Calculated properties

Within HISS, In₂Al [Fddd, no. 70] is found to have a theoretical bandgap energy of 0.00 eV. Within vdW-DF-C09, a (1 0 0)-oriented surface of SrZnAsF [P4/nmm, no. 129] (4.1 Å film) is found to have a theoretical bandgap energy of 1.24 eV. The (001) surface of NbWB [Cmcm] (4.7 Å film) was studied in DFT-r2SCAN, where its theoretical bandgap energy equals 0.00 eV. Pd2Au2Cu [C2/m] was studied in HISS, where its theoretical bandgap energy equals 0.00 eV.